DFT results

K2NaIrO6 (Fm-3m)
functional: r²SCAN
volume: 14.2 Å³ per atom

Si$_{2}$H$_{5}$Cl$_{3}$ (P$\bar{1}$)
functional: r²SCAN+D4
theoretical band gap: 6.12 eV

LaIrH$_{6}$ (R$\bar{3}$m)
functional: GGA-PBE
formation energy: -0.41 eV per atom

CsCuMnF$_{6}$ (P$\bar{1}$)
functional: r²SCAN+U
formation energy: -2.60 eV per atom

Li5In (P6/mmm)
functional: r²SCAN
magnetic moment: 0.00 μB per atom

Cs$_{6}$Ni$_{2}$O$_{7}$ (P$\bar{1}$)
functional: r²SCAN+rVV10
largest atomic moment: 1.87 μB
magnetisation: 0.00 T
lead of parallel spins over the best other order: -154 meV per magnetic atom

Ba2CePtO6 (Fm-3m)
functional: HSE
theoretical band gap: 3.16 eV

Ag2V2F15 (P2/m)
functional: r²SCAN+U
largest atomic moment: 0.69 μB
magnetisation: 0.03 T
size of the spin polarisation at Fermi level: 100 %
lead of parallel spins over the best other order: 5 meV per magnetic atom

BaHg$_{2}$As$_{2}$ (P$\bar{3}$m1)
functional: GGA-PBE
magnetic moment: 0.00 μB per atom

CsCrBr$_{2}$Cl$_{2}$ (C2/c)
functional: GGA-PBE
magnetic moment: 0.50 μB per atom

molybdenum(VI) oxide (Cmcm)
functional: r²SCAN+U
density: 4.29 g/cm³
energy above competing phases: 34 meV/atom
experiment: MoO3 (orthorhombic, Pnma): density 4.692 g/cm³

Li$_{2}$LuYF$_{8}$ (I$\bar{4}$)
functional: HSE
theoretical least direct gap: 10.17 eV
density: 5.04 g/cm³
energy above competing phases: 0 meV/atom

Zr2V3Al (P63/mmc)
functional: r²SCAN
density: 5.72 g/cm³
energy above competing phases: 50 meV/atom
cohesive energy: 4.98 eV/atom
states at Fermi level: 0.95 per eV per atom

TlFeSe$_{2}$ (C2/m)
functional: GGA-PBE
theoretical least direct gap: 0.63 eV

GdCo3Ga2 (P6/mmm)
functional: r²SCAN
formation energy: -0.29 eV per atom

LiBeNbO$_{3}$ (P3m1)
functional: r²SCAN
formation energy: -2.66 eV per atom

UNiAs (P6$_{3}$/mmc)
functional: r²SCAN
energy above competing phases: 2 meV/atom

O3-potassium chromium disulfide
functional: derived from spin-polarised G₀W₀@HSE06
widening of HSE06's gap by G0W0: 0.90 eV

Na$_{2}$Li$_{2}$Si$_{5}$O$_{12}$ (I$\bar{4}$)
functional: a learned potential, on a structure that the potential relaxed and DFT didn't
volume by a learned potential, on a structure that it relaxed and DFT didn't: 11.99 Å³ per atom
formation energy by a learned potential, on a structure that it relaxed and DFT didn't: -2.901 eV per atom
energy above rivals by a learned potential, on a structure that it relaxed and DFT didn't: 62 meV per atom

LuY$_{2}$O$_{3}$Cl$_{3}$ (Pmmn)
functional: r²SCAN+D4
volume: 18.1 Å³ per atom

barium vanadium sulfide (C2/c)
functional: r²SCAN
formation energy: -1.53 eV per atom

KCrSCl$_{2}$ (P4/mmm)
functional: r²SCAN+rVV10
density: 2.88 g/cm³
energy above competing phases: 286 meV/atom
cohesive energy: 3.50 eV/atom
states at Fermi level: 0.37 per eV per atom

LuAuO$_{2}$ (R$\bar{3}$m)
functional: HSE
theoretical band gap: 3.57 eV

Li$_{2}$CrI$_{4}$ (C2/m), double counting: following, kelvin: 600
functional: PBEsol+DMFT at 600 K, paramagnetic
gap of the paramagnet by DMFT: 0.9 eV
paramagnet's largest lasting local moment along one axis by DMFT: 4.1 μB
largest instantaneous local moment along one axis by DMFT: 4.13 μB